DFT results

Q: What does PBE0-D3(BJ) give for gaseous CuCl(NMe3)?
A: The d_Cu-Cl (central atom-ligand bond) is 2.060 angstrom, the d_Cu-N (central atom-ligand bond) is 1.937 angstrom, the central Cu atomic charge from intrinsic atomic orbitals is 0.52 e and the net atomic charge of the central copper atom by Bader partitioning is 0.50 e.

Q: What does ωB97X-D3(BJ) give for the pre-reaction complex of the gas-phase protolysis CuCl + HCOOH → Cu(HCOO) + HCl (2S+1 = 1)?
A: The d(Cu–Cl) for the bond broken by the reaction is 2.08 angstrom, the bond order (Mayer) of the Cu–Cl bond broken on going from reactants to products is 0.95, the d(H–O) for the bond broken by the reaction is 0.98 angstrom, the bond order (Mayer) of the H–O bond broken on going from reactants to products is 0.91, the Cu-O internuclear distance for the bond formed in going from reactants to products is 1.94 angstrom and the Mayer bond index of the Cu-O bond that the reaction creates is 0.42.

Task: estimate the ωB97X-D3(BJ) result for gaseous CuCl(vtms)⁺ (doublet, rearranged, cation of: chloro(vinyltrimethylsilane)copper).
Answer: Cu–Cl distance 2.069 angstrom and d_min(Cu–C) 2.118 angstrom

Task: estimate the ωB97X-D3(BJ) result for the gas-phase ligand exchange Cu(acac)2 + SiH2Cl2 → Cu(acac)Cl + SiH2ClOC(CH3)(CHC(CH3)(O)) (acac: acetylacetonate).
Answer: r(Cu–Cl) for the bond formed in the first product 2.11 angstrom, MBO(Cu–Cl) for the new bond in the first product 1.03, Hirshfeld partial charge on the Cu atom of the first product 0.61 e, length of the new silicon–oxygen bond in the second reaction product 1.72 angstrom, Si–O Mayer bond order in the second product (new bond) 1.38 and Hirshfeld partial charge q(Si) in the second product 0.35 e

Task: estimate the ωB97X-D3(BJ) result for the reactant complex of the gas-phase protolysis CuCl + (CH3)2NNH2 → Cu(CH3N(CH3)NH) + HCl (singlet).
Answer: d(Cu–Cl) for the bond broken by the reaction 2.09 angstrom, bond order (Mayer) of the Cu–Cl bond broken on going from reactants to products 0.97, d(H–N) for the bond broken by the reaction 1.02 angstrom, bond order (Mayer) of the H–N bond broken on going from reactants to products 0.96, Cu-N internuclear distance for the bond formed in going from reactants to products 1.95 angstrom and Mayer bond index of the Cu-N bond that the reaction creates 0.55

Q: What does ωB97X-D3(BJ) give for gaseous CuClBr (name: bromochlorocopper)?
A: The Cu–Cl distance is 2.062 angstrom, the Cu–Br distance is 2.184 angstrom and the Br–Cu–Cl interatomic angle is 179 deg.

Q: What does ωB97X-D3(BJ) give for the gas-phase protolysis Cu(acac)2 + HCl → Cu(acac)Cl + Hacac (Hacac: acetylacetone (enol), acac: acetylacetonate)?
A: The r(Cu–Cl) for the bond formed in the first product is 2.11 angstrom, the MBO(Cu–Cl) for the new bond in the first product is 1.03, the Hirshfeld partial charge on the Cu atom of the first product is 0.61 e, the length of the new hydrogen–oxygen bond in the second reaction product is 1.01 angstrom and the H–O Mayer bond order in the second product (new bond) is 0.86.

Task: estimate the PBE0-D3(BJ) result for gaseous CuCl(PF3).
Answer: d_Cu-Cl (central atom-ligand bond) 2.060 angstrom, d_Cu-P (central atom-ligand bond) 2.092 angstrom, central Cu atomic charge from intrinsic atomic orbitals 0.54 e and net atomic charge of the central copper atom by Bader partitioning 0.48 e

Task: estimate the ωB97X-D3(BJ) result for the pre-reaction complex of the gas-phase protolysis CuCl + HI → CuI + HCl (2S+1 = 1).
Answer: d(Cu–Cl) for the bond broken by the reaction 2.09 angstrom, bond order (Mayer) of the Cu–Cl bond broken on going from reactants to products 0.97, d(H–I) for the bond broken by the reaction 1.61 angstrom, bond order (Mayer) of the H–I bond broken on going from reactants to products 0.96, Cu-I internuclear distance for the bond formed in going from reactants to products 2.46 angstrom and Mayer bond index of the Cu-I bond that the reaction creates 0.63

Task: estimate the ωB97X-D3(BJ) result for gaseous CuCl(NH3) (name: amminechlorocopper).
Answer: Cu–Cl distance 2.091 angstrom, Cu–N distance 1.954 angstrom and Cl–Cu–N interatomic angle 180 deg

Q: What does ωB97X-D3(BJ) give for gaseous CuCl (name: copper monochloride)?
A: The Cu–Cl distance is 2.084 angstrom.

Task: estimate the ωB97X-D3(BJ) result for the gas-phase protolysis Cu(dmap)2 + HCl → Cu(dmap)Cl + Hdmap (Hdmap: 1-dimethylamino-2-propanol, dmap: 1-dimethylamino-2-propoxide).
Answer: r(Cu–Cl) for the bond formed in the first product 2.14 angstrom, MBO(Cu–Cl) for the new bond in the first product 0.95, Hirshfeld partial charge on the Cu atom of the first product 0.57 e, length of the new hydrogen–oxygen bond in the second reaction product 0.97 angstrom and H–O Mayer bond order in the second product (new bond) 0.96